Sn vacancy in free-standing puckered monolayer SnS by rev-vdW-DF2 (remark: one charge is never the lowest in HSE06 (negative U); such values missed their lab check) => (0/-1) CTL above the VBM 0.47 eV, (0/-1) CTL below the CBM 1.04 eV, ε(0/-1) vs. vacuum -4.32 eV, (-1/-2) CTL above the VBM 0.74 eV, (-1/-2) CTL below the CBM 0.76 eV, ε(-1/-2) vs. vacuum -4.05 eV
Mg substitutional at the Si site of freestanding single-layer MoSi₂N₄ by rev-vdW-DF2 (remark: an unsure charge correction; such values missed their lab check) => (-1/-2) CTL above the VBM 1.17 eV, (-1/-2) CTL below the CBM 0.60 eV, ε(-1/-2) vs. vacuum -4.41 eV